DFT results

orthorhombic CsPtTe (Pnma, no. 62) was studied in DFT (r2SCAN), where its magnetic moment equals 0.00 μB/atom.
monoclinic ZnPdO₃ (C2/m, no. 12) was studied in r2SCAN+rVV10, where its magnetic moment equals 0.00 μB/atom.
Within r2SCAN+rVV10, rhombohedral HgAsP (R3m, no. 160) is found to have a magnetic moment of 0.00 μB/atom.
hexagonal DyMgGa (P6̄2m, no. 189) was studied in DFT (r2SCAN) (remark: 4f moments left out), where its magnetic moment equals 0.00 μB/atom.
Within r2SCAN+rVV10, orthorhombic RbNbO₂ (Pma2, no. 28) is found to have a magnetic moment of 0.00 μB/atom.
Within r2SCAN+rVV10, monoclinic Cs₂Zn₃SnTe₆ (C2/c, no. 15) is found to have a magnetic moment of 0.00 μB/atom.
trigonal Hf₇C₅Cl₄ (P3̄m1, no. 164) was studied in DFT (r2SCAN), where its magnetic moment equals 0.00 μB/atom.
Nd4Cd15S21 (P31m) was studied in DFT (r2SCAN) (remark: 4f moments left out), where its magnetic moment equals 0.00 μB/atom.